Formula & Space group & Case & Functional & Result \\
\hline
Hf3ZrO8 & P-42m & In substituting for Zr, 1 in 4 & HSE06 hybrid DFT & theoretical widest gap near the Fermi level 5.782 eV; theoretical gap between filled and empty levels 0.000 eV; net spin moment of the cell 1 μB; largest spin moment on one atom 0.041 μB \\
antifluorite dilithium sulfide & Fm$\bar{3}$m & sodium atom occupying a lithium lattice site, 1 of 32 replaced & r²SCANh & theoretical widest gap near the Fermi level 4.470 eV; theoretical gap between filled and empty levels 4.470 eV \\